Calculated properties

a •As≡Ga3 dangling bond with an added Cl, near the interface of HfO2 on GaAs(110) (depth 1.1 Å in GaAs, interface 2 = lower (110) GaAs face meeting HfO2) was studied in HSE (remark: one site in one model; the site was built around H, so may be tight; a lower structure may be missing; the passivant doesn't stay bonded at the defect; the defect moves or rebonds away from this site; its depth differs with its charge; not checked against measurements), where its passivation reaction energy (negative if exothermic) exchanging atoms with Cl2 molecules (Fermi level at mid-gap of GaAs) equals -1.52 eV and its passivation reaction energy (negative if exothermic) from HCl, releasing 1/2 H2 (Fermi level at mid-gap of GaAs) equals -0.54 eV.
Within HSE, a Si dangling bond (backed by three C) with added Cl near the interface of SiO2 on the polar faces of 4H-SiC (model 3) (0.7 Å into the 4H-SiC from interface 1, the Si face, (0001), of 4H-SiC against SiO2) (remark: one site in one model; the site was built around H, so may be tight; a lower structure may be missing; its depth differs with its charge; not checked against measurements) is found to have a passivation reaction energy (negative if exothermic) exchanging atoms with Cl2 molecules (Fermi level at mid-gap of 4H-SiC) of -3.07 eV and a passivation reaction energy (negative if exothermic) from HCl, releasing 1/2 H2 (Fermi level at mid-gap of 4H-SiC) of -2.09 eV.